DFT results

| Formula | Symmetry | Case | Functional | Remark | Result |
|---|---|---|---|---|---|
| MgAg3Ga3 | R-3m | (11-20) surface, 8.3 Å film | HSEsol | doubtful | DOS near EF (about ±0.2 eV) 0.275 states/eV per atom |
| MgHfPtPd | F-43m | - | GGA-PBEsol | - | DOS near EF (about ±0.2 eV) 0.532 states/eV per atom; mean Fermi velocity ⟨vF⟩ 6.099 10⁵ m/s; Voigt–Reuss–Hill shear modulus 44.14 GPa; Young's modulus (Voigt–Reuss–Hill average) 121.1 GPa; single-crystal elastic constant C11 187.4 GPa; single-crystal elastic constant C12 142.2 GPa |
| Sc4SiPS2 | I-4m2, tetragonal | - | DFT-LDA | - | DOS near EF (about ±0.2 eV) 0.249 states/eV per atom |
| MgLaAu2Zn2 | P-3m1 | (10-10) surface, 7.8 Å film | r2SCAN meta-GGA | - | DOS near EF (about ±0.2 eV) 0.608 states/eV per atom |
| Pd2AuZn intermetallic | - | (110) film, thickness of about 9 Å, with substitution of the outermost Au by Mg | GGA-PBEsol | - | DOS near EF (about ±0.2 eV) 0.369 states/eV per atom |
| Ag2Cu intermetallic | P4/nmm, tetragonal | (101)-oriented surface, slab thickness = 8.2 Å | rMS-RPBEl | - | DOS near EF (about ±0.2 eV) 0.311 states/eV per atom |
| PtSnNb2S8 (platinum tin niobium sulfide) | Pm, monoclinic | sheet, 1 layer thick | DFT-LDA | - | DOS near EF (about ±0.2 eV) 0.344 states/eV per atom |
| Nb5Mo4Cu intermetallic | P4/mmm, tetragonal | (101)-oriented surface, slab thickness = 9.4 Å | r2SCAN+SOC | - | DOS near EF (about ±0.2 eV) 0.931 states/eV per atom |
| IrCo2 intermetallic | P-6m2, hexagonal | (11-20)-oriented surface, slab thickness = 7.8 Å | GGA-PBEsol | not the ground state | DOS near EF (about ±0.2 eV) 1.407 states/eV per atom; spin polarization near the Fermi level -31.10 %; largest single-site spin moment (m_max) 1.942 μ_B |
| NiPt | I41/amd | (001) surface, 9.5 Å film | GGA-PBEsol | - | DOS near EF (about ±0.2 eV) 1.736 states/eV per atom; spin polarization near the Fermi level -43.18 %; largest single-site spin moment (m_max) 0.778 μ_B; orbital magnetic moment of the most magnetic element 0.012 μ_B |
| Ti2NbB4 (titanium niobium boride) | Immm, orthorhombic | - | GGA-PBEsol | - | DOS near EF (about ±0.2 eV) 0.310 states/eV per atom; Voigt–Reuss–Hill shear modulus 224.7 GPa; Young's modulus (Voigt–Reuss–Hill average) 520.6 GPa; Voigt-Reuss-Hill Poisson ratio ν_VRH 0.159; speed of sound (longitudinal, polycrystalline) 9.912 km s⁻¹; polycrystalline shear wave velocity 6.313 km s⁻¹ |
| VGaO2 (vanadium gallium oxide) | - | (11-20) film, film thickness ~8 Å, plane indexed on the ordered lattice, In replacing the outermost Ga atoms | LDA+U | doubtful: the cells may be in different spin or electronic states, so their differences needn't come from the stated change | DOS near EF (about ±0.2 eV) 0.243 states/eV per atom |
| NbPt4Pd2 intermetallic | - | (110) film, ~11 Å thick, indexed on the ordered crystal's axes | DFT-LDA | - | DOS near EF (about ±0.2 eV) 0.722 states/eV per atom |
| PdAg4Sn intermetallic | - | (100) film, ~9 Å thick, indexed on the ordered crystal's axes | HSE06 hybrid DFT | doubtful | DOS near EF (about ±0.2 eV) 0.194 states/eV per atom |
| TaNbMoMn intermetallic | P4mm, tetragonal | (110)-oriented surface, slab thickness = 6.6 Å | HSE06 hybrid DFT | doubtful: the cells may be in different spin or electronic states, so their differences needn't come from the stated change | DOS near EF (about ±0.2 eV) 0.631 states/eV per atom |
| La8PdSn2 intermetallic | - | (001) film, film thickness ~13 Å, plane indexed on the ordered lattice, Lu replacing the outermost La atoms | HSE06 hybrid DFT | - | DOS near EF (about ±0.2 eV) 0.655 states/eV per atom |
| Co5Ni2 | - | (001) film, about 11 Å thick ({210} on the underlying cubic axes), with Fe for the outermost Co | HSE06 hybrid DFT | doubtful: the run may have ended in a false, metastable or unconverged electronic or spin state | DOS near EF (about ±0.2 eV) 0.216 states/eV per atom; spin polarization near the Fermi level -11.05 %; largest single-site spin moment (m_max) 3.449 μ_B |
| BaRhZn2 intermetallic | R3m, rhombohedral | - | GGA-PBEsol | - | DOS near EF (about ±0.2 eV) 0.509 states/eV per atom; mean Fermi velocity ⟨vF⟩ 4.145 10⁵ m/s; Voigt–Reuss–Hill shear modulus 19.56 GPa; Young's modulus (Voigt–Reuss–Hill average) 52.63 GPa; single-crystal elastic constant C11 111.9 GPa; single-crystal elastic constant C12 62.33 GPa |
| PtAg5 intermetallic | P4/mmm, tetragonal | (110)-oriented surface, slab thickness = 8.0 Å | r2SCAN meta-GGA | - | DOS near EF (about ±0.2 eV) 0.343 states/eV per atom |
| V4Pd5 | - | (001) film, about 7 Å thick, with Ni for the outermost Pd | GGA-PBEsol | - | DOS near EF (about ±0.2 eV) 1.108 states/eV per atom; spin polarization near the Fermi level 0.18 %; largest single-site spin moment (m_max) 0.894 μ_B |
| NiAs-type cobalt monosulfide | - | - | r2SCAN meta-GGA | - | DOS near EF (about ±0.2 eV) 0.566 states/eV per atom; mean Fermi velocity ⟨vF⟩ 3.730 10⁵ m/s |
| Au3Sb2 (gold antimonide) | Ibam, orthorhombic | - | HSE06 hybrid DFT | - | DOS near EF (about ±0.2 eV) 0.340 states/eV per atom |
| AuAg2In | I4/mmm | (100) surface, 6.1 Å film | HSE06 hybrid DFT | - | DOS near EF (about ±0.2 eV) 0.272 states/eV per atom |
| cobalt aluminide | P2_13, cubic | (001)-oriented surface, slab thickness = 9.1 Å | r2SCAN meta-GGA | - | DOS near EF (about ±0.2 eV) 0.640 states/eV per atom; spin polarization near the Fermi level -27.88 %; largest single-site spin moment (m_max) 1.437 μ_B |
| Ta2NbGa2 intermetallic | P4/mbm, tetragonal | - | r2SCAN meta-GGA | - | DOS near EF (about ±0.2 eV) 0.322 states/eV per atom |
| Co5Ni | P-62m | - | HSE06 hybrid DFT | doubtful: the cells may be in different spin or electronic states, so their differences needn't come from the stated change | DOS near EF (about ±0.2 eV) 0.509 states/eV per atom; spin polarization near the Fermi level -59.11 %; largest single-site spin moment (m_max) 2.053 μ_B |
| Pd2ZnIn intermetallic | Fm-3m, cubic | - | r2SCAN meta-GGA | - | DOS near EF (about ±0.2 eV) 0.346 states/eV per atom; mean Fermi velocity ⟨vF⟩ 10.35 10⁵ m/s |
| Fe4RhPd4 | I4/mmm | (100) surface, 7.9 Å film | HSE06 hybrid DFT | - | DOS near EF (about ±0.2 eV) 0.318 states/eV per atom; spin polarization near the Fermi level -19.64 %; largest single-site spin moment (m_max) 3.574 μ_B |
| MoPd5 intermetallic | P-62m, hexagonal | (10-10)-oriented surface, slab thickness = 12.4 Å | r2SCAN meta-GGA | - | DOS near EF (about ±0.2 eV) 0.952 states/eV per atom |
| Ge2SbS3 | P2_1/m, monoclinic | sheet, 2-layer-thick film | rVV10 | - | DOS near EF (about ±0.2 eV) 0.199 states/eV per atom |
| IrIn2O6 (iridium indium oxide) | Pnnm, orthorhombic | (001)-oriented surface, slab thickness = 13.1 Å | HSE06 hybrid DFT | - | DOS near EF (about ±0.2 eV) 0.174 states/eV per atom |
| Ta2W2VC5 (tantalum tungsten vanadium carbide) | I4/mmm, tetragonal | - | HISS | - | DOS near EF (about ±0.2 eV) 0.363 states/eV per atom |